First-principles data

magnesium orthosilicate (Pmma, #51) | DFT-r2SCAN | net magnetic moment 0.00 μB per atom
BeB₂O₄ (R3̄, #148) | DFT-HSE06 | formation energy -2.62 eV per atom